Calculated properties

compound	space group	case	theory	remark	result
Mg4YAu5	P4/mmm	Zn substituting for Au (site 1 of 3), 1 in 20	r2SCAN meta-GGA	-	mean distance from the doped site to its 14 nearest neighbours 3.037 Å; change in volume per atom 0.015 %
Ca2Au3Bi	P6/mmm	Mg substituting for Ca (next to 8 Au, 4 Bi and 2 Ca), 12.5% Mg	r2SCAN meta-GGA	doubtful: a reported test of magnetic order or of stability may not show what is said of it	mean distance from the doped site to its 14 nearest neighbours 3.297 Å